clean tungsten (110) versus OH-terminated amorphous HfO2 (6.7 OH/nm²), initial uptake of tetrakis(dimethylamido)hafnium after the inhibitor chlorotrimethylsilane (100 Pa; a layer with a one-molecule gap in each cell wherever it stays), p_precursor = 10 Pa
functional: transition-state theory on rev-vdW-DF2//r²SCAN+rVV10 (no better than guessing on published processes)
remark: this method missed its lab check on sticking probabilities; first steps on ideal surfaces, not a film's selectivity; one patch of a glass that a learned potential made; this approach missed its lab check on selectivity; uptake on HfO2 is rough; uptake on W(110) may be too high
log10 of the uptake rate on W(110) over that on HfO2 (150 °C): 0.0
log10 of the uptake rate on W(110) over that on HfO2 (250 °C): 0.0